First-principles data

CaCO3-IIIb [P-1], (001) surface plane, 12.4 Å film
functional: LDA
remark: doubtful: it includes the strain energy of another functional's geometry
surface energy: 0.6 J/m^2
experimental value: CaCO3 (R-3c): surface energy 0.23 J/m² (single crystal, solid-vapour)

InSnBr3 [R-3], (10-11) surface plane, 12.8 Å film
functional: PBEsol
surface energy: 0.1 J/m^2

BaPtGe3 [I4mm], (100) surface plane, 9.1 Å film
functional: PET-OMAD-S (machine-learned potential)
surface energy: 0.8 J/m^2

BaCuCrTe3 [P2_1/m], (010) surface plane, 6.3 Å film
functional: r2SCAN+rVV10
remark: doubtful: it includes the strain energy of another functional's geometry
surface energy: 0.7 J/m^2

SrPdSb [I41md], (100) surface, 6.7 Å film
functional: LDA
remark: doubtful: it includes the strain energy of another functional's geometry
surface energy: 1.0 J/m^2

InGa2N2As [Imm2], (100) surface plane, 3.4 Å film
functional: HSE06
remark: doubtful: it includes the strain energy of another functional's geometry
surface energy: 0.4 J/m^2

PdAuNiSn2 [P3m1], (11-20) surface, 6.5 Å film
functional: r²SCAN
surface energy: 0.9 J/m^2

RbC [Pnma], (010) surface plane, 7.0 Å film
functional: r²SCAN
remark: doubtful: it includes the strain energy of another functional's geometry
surface energy: 0.3 J/m^2

MgZnS2 [Pnma], (010) surface plane, 5.5 Å film
functional: PBEsol
surface energy: 0.8 J/m^2

ScIn3AlN5 [Imm2], (100) surface plane, 5.1 Å film
functional: MACE-MPA-0 (machine-learned potential)
remark: doubtful: the cell's symmetry or starting geometry may have kept it from a lower structure
surface energy: 1.4 J/m^2

Y2FeCo3 [P6_3/mmc], (10-10) surface plane, 8.8 Å film
functional: r²SCAN
remark: doubtful: it includes the strain energy of another functional's geometry
surface energy: 1.3 J/m^2

ZnSnAsSb [Cc], (010) surface plane, 4.3 Å film
functional: LDA
remark: doubtful: it includes the strain energy of another functional's geometry
surface energy: 0.6 J/m^2

Zr2AuAg [P4mm], (110) surface, 4.9 Å film
functional: BEEF-vdW
remark: doubtful: it includes the strain energy of another functional's geometry
surface energy: 1.4 J/m^2

Hf2RuZn [P4/mmm], (110) surface, 13.6 Å film
functional: LDA
remark: doubtful: it includes the strain energy of another functional's geometry
surface energy: 2.1 J/m^2

ReAl12 [Im-3], (001) surface plane, 3.7 Å film
functional: r²SCAN
surface energy: 1.3 J/m^2

Hf2Ni3CuAl2 [P3m1], (11-20) surface plane, 8.2 Å film
functional: PBEsol
surface energy: 2.3 J/m^2

Zr2ZnAl [I4/mmm], (100) surface plane, 6.4 Å film
functional: PBEsol
surface energy: 1.7 J/m^2

Ta5Ni8 [R-3m], (10-11) surface plane, 8.1 Å film
functional: r²SCAN
surface energy: 2.7 J/m^2

Ag [Fm-3m], (311) surface plane, 12.2 Å film
functional: mBEEF
remark: doubtful: it includes the strain energy of another functional's geometry
surface energy: 0.8 J/m^2
experimental value: Ag (Fm-3m): mean surface energy 1.13 J/m² (solid-vapor)

Sc3Pt4In [R-3m], (10-10) surface plane, 6.6 Å film
functional: r²SCAN
surface energy: 1.4 J/m^2

Pd4Te [P-42_1c], (110) surface plane, 3.8 Å film
functional: PBEsol
surface energy: 1.4 J/m^2

LaNiGe3 [I4mm], (100) surface, 4.4 Å film
functional: LDA
remark: doubtful: it includes the strain energy of another functional's geometry
surface energy: 1.2 J/m^2

Cr2RhN [R3m], (11-20) surface plane, 6.7 Å film
functional: PBEsol
remark: doubtful
surface energy: 2.9 J/m^2

Pd2Ni [I4/mmm], (001) surface plane, 10.9 Å film
functional: WC
remark: doubtful: it includes the strain energy of another functional's geometry
surface energy: 1.8 J/m^2

Pt2Ga2Al [P-3m1], (0001) surface plane, 10.3 Å film
functional: rev-vdW-DF2
remark: doubtful: it includes the strain energy of another functional's geometry
surface energy: 1.3 J/m^2

Ca2AgN [Cmcm], (001) surface plane, 14.6 Å film
functional: PET-OMAD-S (machine-learned potential)
surface energy: 0.6 J/m^2

Mg2TiAu3 [P4/mmm], (110) surface plane, 8.9 Å film
functional: PET-OMat-S (machine-learned potential)
surface energy: 1.0 J/m^2

SrIn2N2 [P6_3/mmc], (11-20) surface plane, 7.0 Å film
functional: LDA
remark: doubtful: it includes the strain energy of another functional's geometry
surface energy: 1.3 J/m^2

NaYTl2Cl6 [R-3], (10-10) surface plane, 8.7 Å film
functional: TM
remark: doubtful: it includes the strain energy of another functional's geometry
surface energy: 0.4 J/m^2

Cs2Ge3Te5 [C2/m], (010) surface plane, 4.3 Å film
functional: LDA
remark: doubtful: it includes the strain energy of another functional's geometry
surface energy: 0.2 J/m^2

Ru2AgCu3 [Amm2], (010) surface, 3.8 Å film
functional: SevenNet-0 (machine-learned potential)
surface energy: 1.7 J/m^2

LuCuCoP2 [I-4m2], (100) surface plane, 5.6 Å film
functional: r²SCAN
surface energy: 1.6 J/m^2